First-principles data

Q: What does GGA-PBE give for LiScTaS4 in P2/m (remark: doubtful: it includes the strain energy of another functional's geometry)?
A: The formation energy per atom is -1.43 eV/atom.